Computed values

GGA-PBEsol gives polar orthorhombic (Pca21) Hf0.5Zr0.5O2 with Ga on 6.25% of the cation sites and compensating vacancies on 1.56% of the O sites (stress-free, one quasi-random Hf15Zr15Ga2O63 cell, lowest unconstrained path found for polarization reversal in 32 formula units) (remark: not checked against measurements) an energy barrier to polarisation reversal, ΔEb of 29.2 meV per formula unit.

RPA@r2SCAN on r2SCAN+rVV10 geometries gives o-ZrO2 (Pca2₁, polar) ((001) film, 0% biaxial strain, homogeneous switching via Pbcm with O crossing the cation planes) (remark: not checked against measurements) an energy barrier to polarisation reversal, ΔEb of 146.4 meV per formula unit.

GGA-PBEsol gives polar orthorhombic (Pca21) HfO2 with Lu on 3.12% of the cation sites and Nb on 3.12% of the cation sites (stress-free boundary conditions, one quasirandom Hf30LuNbO64 simulation cell, whole-cell polarization switching that swaps polar and spacer layers) (remark: not checked against measurements; another path to the same state is lower) an energy barrier to polarisation reversal, ΔEb of 85.3 meV per formula unit.

GGA-PBEsol gives B-doped wurtzite GaN with B on 12.5% of cation sites (zero stress, one Ga42B6N48 SQS supercell, coherent switching path through the planar layered-hexagonal structure) (remark: not checked against measurements) an energy barrier to polarisation reversal, ΔEb of 405.5 meV per formula unit and a ΔE(reversed − initial), same dopant site occupancy of 0.8 meV per formula unit.